compound  system  functional  remark  ns(defect) − ns(no defect) within the same atom's sphere
amorphous In-Ga oxide (In:Ga = 1:2)  In atom (with a share of the trapped electrons; neighbours O at 2.09, 2.15, 2.16 and 2.45 Å; nearest metal Ga at 2.54 Å; 2.69 Å from the defect) at an O vacancy holding one H (charge -1; as H on metal; the missing O was bonded to 3 In and 1 Ga; nearest metals Ga at 1.8 Å, In at 2.2 Å, In at 2.4 Å, In at 2.7 Å and Ga at 2.8 Å)  r²SCAN  a learned potential made the glass; metals trap two of the electrons, and in HSE06 such forms are almost never as stable as charge +1; includes a lasting rearrangement of the glass  0.19
amorphous Ga-Zn-O with Ga:Zn = 1:1  Ga atom (with a share of the trapped electrons; neighbours O at 1.84, 1.89 and 1.94 Å; nearest metal Ga at 2.47 Å; 4.33 Å from the defect) at interstitial H (charge -1; as a hydroxyl; nearest metals Zn at 2.4 Å, Zn at 2.5 Å, Ga at 2.6 Å, Zn at 2.7 Å and Ga at 2.9 Å)  r²SCAN  a learned potential made the glass; metals trap two of the electrons  0.10
amorphous Ga2O3 (a-Ga2O3)  Ga atom (with a share of the trapped electrons; neighbours O at 1.86, 1.97 and 1.97 Å; nearest metal Ga at 2.62 Å; 1.56 Å from the defect) at an O vacancy (charge 0; the missing O was bonded to 3 Ga; nearest metals Ga at 1.6 Å, Ga at 1.7 Å, Ga at 1.8 Å, Ga at 3.2 Å and Ga at 3.4 Å)  r²SCAN  a learned potential made the glass  0.10
amorphous In-Zn-O with In:Zn = 1:5  Zn atom (with a share of the trapped electrons; neighbours O at 1.93, 1.98 and 2.07 Å; nearest metal Zn at 2.43 Å; 1.5 Å from the defect) at an O vacancy (charge 0; the missing O was bonded to 1 In and 3 Zn; nearest metals Zn at 1.3 Å, Zn at 1.5 Å, Zn at 2.1 Å, In at 2.6 Å and In at 3.4 Å)  r²SCAN  a learned potential made the glass; includes a lasting rearrangement of the glass  0.06
a-InGaZnO (In:Ga:Zn = 1:3:6)  Zn atom (with a share of the trapped electrons; neighbours O at 1.99, 2.05 and 2.11 Å; nearest metal Ga at 2.41 Å; 4.47 Å from the defect) at an O vacancy holding one H (charge -1; as H on metal; the missing O was bonded to 1 Ga and 3 Zn; nearest metals Ga at 1.8 Å, Zn at 2.0 Å, Zn at 2.0 Å, Zn at 2.6 Å and In at 3.3 Å)  r²SCAN  a learned potential made the glass; it may ionize in a larger cell; metals trap two of the electrons, and in HSE06 such forms are almost never as stable as charge +1  0.10
amorphous In-Ga-O with In:Ga = 1:5  In atom (with a share of the trapped electrons; neighbours O at 2.10, 2.14 and 2.34 Å; H at 2.43 Å; nearest metal Ga at 2.48 Å; 1.84 Å from the defect) at an O vacancy holding one H (charge -1; as H on metal; the missing O was bonded to 1 In and 2 Ga; nearest metals In at 1.8 Å, Ga at 2.0 Å, Ga at 2.2 Å, Ga at 3.3 Å and Ga at 3.5 Å)  r²SCAN  a learned potential made the glass; metals trap two of the electrons, and in HSE06 such forms are almost never as stable as charge +1  0.19
a-InGaZnO (In:Ga:Zn = 3:1:1)  Zn atom (with a share of the trapped electrons; neighbours O at 1.96 and 2.06 Å; nearest metal Zn at 2.51 Å; 1.87 Å from the defect) at an O vacancy with one H 2.1 Å away (charge -1; as H on metal; the missing O was bonded to 1 In and 3 Zn; the metals nearest to the vacant site are Zn at 1.6 Å, Zn at 1.9 Å, In at 2.0 Å, Zn at 2.7 Å and Zn at 3.3 Å)  r²SCAN  a learned potential made the glass; it may ionize in a larger cell; metals trap two of the electrons, and in HSE06 such forms are almost never as stable as charge +1  0.15
amorphous Ga-Zn-O with Ga:Zn = 2:1  Ga atom (with a share of the trapped electrons; neighbours O at 1.89, 1.90 and 1.97 Å; nearest metal Ga at 2.43 Å; 1.75 Å from the defect) at an O vacancy holding one H (charge -1; as H on metal; the missing O was bonded to 3 Ga; nearest metals Ga at 1.2 Å, Ga at 1.8 Å, Ga at 2.8 Å, Ga at 2.9 Å and Zn at 3.5 Å)  r²SCAN  a learned potential made the glass; metals trap two of the electrons  0.12
amorphous Ga-Zn-O with Ga:Zn = 1:2  Zn atom (with a share of the trapped electrons; neighbours O at 1.99, 2.01 and 2.11 Å; nearest metal Zn at 2.53 Å; 1.3 Å from the defect) at an O vacancy (charge 0; the missing O was bonded to 1 Ga and 2 Zn; nearest metals Zn at 1.3 Å, Ga at 1.6 Å, Zn at 1.7 Å, Zn at 3.4 Å and Ga at 3.5 Å)  r²SCAN  a learned potential made the glass  0.07
amorphous In-Ga-Zn oxide (In:Ga:Zn = 1:2:1)  Ga atom (with a share of the trapped electrons; neighbours O at 1.92, 1.92 and 1.99 Å; nearest metal In at 2.72 Å; 2.61 Å from the defect) at interstitial H (charge -1; as a hydroxyl; nearest metals Ga at 2.3 Å, Ga at 2.4 Å, In at 2.5 Å, Ga at 2.6 Å and In at 2.9 Å)  r²SCAN  a learned potential made the glass; metals trap two of the electrons, and in HSE06 such forms are almost never as stable as charge +1; includes a lasting rearrangement of the glass  0.10
amorphous In-Ga oxide (In:Ga = 3:1)  In atom (with a share of the trapped electrons; neighbours O at 2.07, 2.22, 2.23 and 2.34 Å; H at 1.70 Å; nearest metal Ga at 2.88 Å; 1.7 Å from the defect) at an O vacancy with one H 2.3 Å away (charge -1; as H on metal; the missing O was bonded to 4 In; the metals nearest to the vacant site are Ga at 1.6 Å, In at 2.2 Å, In at 2.3 Å, In at 2.6 Å and In at 3.7 Å)  r²SCAN  a learned potential made the glass; it may ionize in a larger cell; metals trap two of the electrons, and in HSE06 such forms are almost never as stable as charge +1  0.08
a-InGaZnO (In:Ga:Zn = 2:1:1)  Zn atom (with a share of the trapped electrons; neighbours O at 1.88, 2.04 and 2.27 Å; nearest metal In at 2.80 Å; 1.6 Å from the defect) at an O vacancy with one H 2.6 Å away (charge -1; as H on metal; the missing O was bonded to 2 In and 2 Zn; the metals nearest to the vacant site are Zn at 1.6 Å, In at 1.9 Å, In at 2.1 Å, Zn at 2.5 Å and Zn at 3.5 Å)  r²SCAN  a learned potential made the glass; metals trap two of the electrons, and in HSE06 such forms are almost never as stable as charge +1  0.08
amorphous In-Zn oxide (In:Zn = 1:2)  In atom (with a share of the trapped electrons; neighbours O at 2.11, 2.25 and 2.30 Å; nearest metal Zn at 2.88 Å; 2.44 Å from the defect) at interstitial H (charge -1; as a hydroxyl; nearest metals Zn at 2.3 Å, In at 2.4 Å, Zn at 2.5 Å, Zn at 2.6 Å and In at 3.1 Å)  r²SCAN  a learned potential made the glass; it may ionize in a larger cell; metals trap two of the electrons, and in HSE06 such forms are almost never as stable as charge +1; includes a lasting rearrangement of the glass  0.26
melt-quenched amorphous InGaZnO4 (quench rate 3 K/ps)  Zn atom (with a share of the trapped electrons; neighbours O at 1.94, 2.08 and 2.32 Å; H at 1.75 Å; nearest metal Ga at 2.53 Å; 1.33 Å from the defect) at an O vacancy holding one H (charge -1; as H on metal; the missing O was bonded to 1 In, 1 Ga and 2 Zn; nearest metals Zn at 1.3 Å, Ga at 1.9 Å, Zn at 1.9 Å, In at 2.6 Å and Ga at 3.2 Å)  r²SCAN  a learned potential made the glass; it may ionize in a larger cell; metals trap two of the electrons, and in HSE06 such forms are almost never as stable as charge +1  0.05